According to HISS, V substituting for Ag in L12 Pt3Ag (Pm-3m) (1 in 8) has a density of states within about 0.4 eV of the Fermi energy of 0.644 states/eV per atom. At the DFT-HSE06 level, monoclinic Pb3SSeTe (P2_1/m) shows an enthalpy of formation of -0.5 eV/atom.